Computed values

Co3Sn2S2 in R-3m; r²SCAN; sunlight absorbed by an opaque piece 54 %; daylight through a 10 nm film 30 %; width of hyperbolic range 0.00 eV; mean interband ε2 from 800 to 2500 nm 17
TlAg2InSe4 in I-4; r2SCAN+rVV10; sunlight absorbed by an opaque piece 70 %; daylight through a 10 nm film 63 %; width of hyperbolic range 0.00 eV; mean interband ε2 from 800 to 2500 nm 4.5
V3S4 in P63/m; r²SCAN; sunlight absorbed by an opaque piece 64 %; daylight through a 10 nm film 48 %; mean interband ε2 from 800 to 2500 nm 9.6
La4Sb2N2Se in C2/m; r2SCAN+rVV10; sunlight absorbed by an opaque piece 71 %; daylight through a 10 nm film 55 %; width of hyperbolic range 0.04 eV; mean interband ε2 from 800 to 2500 nm 1.9
Rb2BaBi2O7 in I4/mmm; r²SCAN; sunlight absorbed by an opaque piece 85 %; daylight through a 10 nm film 83 %; width of hyperbolic range 0.00 eV; mean interband ε2 from 800 to 2500 nm 2.7
La3SnO6 in Cmc2_1; r²SCAN; sunlight absorbed by an opaque piece 81 %; daylight through a 10 nm film 91 %; width of hyperbolic range 0.68 eV; mean interband ε2 from 800 to 2500 nm 1.9
IrAl3 in P4_2/mnm; r²SCAN; sunlight absorbed by an opaque piece 48 %; daylight through a 10 nm film 19 %; width of hyperbolic range 0.00 eV; mean interband ε2 from 800 to 2500 nm 15
SnN2Te2 in C2/m; r2SCAN+rVV10; sunlight absorbed by an opaque piece 71 %; daylight through a 10 nm film 51 %; width of hyperbolic range 0.00 eV; mean interband ε2 from 800 to 2500 nm 1.9